Computed values

Task: estimate the DFT-PBE result for Ge3N8Si3 [#146].
Answer: cell volume per atom 10.7 Å^3/atom

Task: estimate the EAM (force field) result for Al2Mo [#141] (under 2 GPa) (remark: doubtful: it relaxed to a cell whose proportions differ from the given one's by over 8%).
Answer: cell volume per atom 16.7 Å^3/atom